First-principles data

Meep, on r2SCAN+U with the gap of HSE06 predicts that Y3VO6 [Cmc2_1] has a wire-grid extinction ratio at 365 nm of 1.2 dB and a wire-grid transmittance at 365 nm of 92 %.
PBEsol, with HSE06's band energies gives CaMg5P4 [P-3m1] a momentum relaxation time of holes of 20 fs, a hole mobility along c, where the crystal is tetragonal, trigonal or hexagonal of 180 cm²/(V s), a hole mobility from full matrix elements, along the best axis of 180 cm²/(V s), a size of the Seebeck coefficient with 10¹⁸ holes per cm³, by that model of 380 μV/K, a holes' density-of-states mass on HSE06's bands of 0.61 mₑ and an electron mobility in the basal plane, where the crystal is tetragonal, trigonal or hexagonal of 97 cm²/(V s).
a fit to the RPA's screening (on r2SCAN's bands) gives CsNaHfTe3 [C2/c] an inverse range of the screening of 1.09 Å⁻¹.
HSE06 gives MgBeSe2 [I-42d] a calculated least direct gap of 3.66 eV and a calculated band gap with spin-orbit coupling of 3.53 eV.
r²SCAN predicts that a (114) slab of HfTiIr [I4mm] has a surface energy of 2.1 J/m2.
r2SCAN+rVV10 gives Li5Ti8O16 [P1] a magnetic moment of 0.0 μB/atom.
LDA predicts that MoCr3 [Cmcm] has a shear modulus of 124 GPa and a Young's modulus of 326 GPa.
Boltzmann equation in r2SCAN+U predicts that Ni4TiGeO8 [F-43m] (remark: without scattering by spins) has a ratio of the best direction's lattice thermal conductivity to the worst's at 300 K by the Boltzmann equation in r2SCAN+U of 1.00, a lattice thermal conductivity in its worst direction at 300 K by the Boltzmann equation in r2SCAN+U of 26.38 W/(m K) and a mean lattice thermal conductivity in r2SCAN+U at 300 K of 26.38 W/(m K).